V_O plus 2 N replacing 2 neighboring O, near the a-Al2O3/a-InGaZnO4 heterointerface, in the amorphous InGaZnO4, 2.4 Å away from interface 1 by TASK (remark: one site in one model; the glass itself may hold the carrier; involves a charge at which two N have bonded as N2 or its anion; the defect moves or rebonds away from this site; includes a wider rearrangement of the stack; an unsure charge correction; the same calculation in HSE06 missed its lab check) → +6/+5 trap level above the valence band edge of amorphous InGaZnO4 0.64 eV
near-interface Sn_Ga plus F in an a-HfO2/a-InGaZnO4 stack, in the amorphous InGaZnO4, 1.1 Å away from interface 1 by hybrid DFT (HSE06) (remark: one site in one model; a metastable level; includes a wider rearrangement of the stack; this method missed its lab check) → +1/0 trap level above the valence band edge of amorphous InGaZnO4 1.48 eV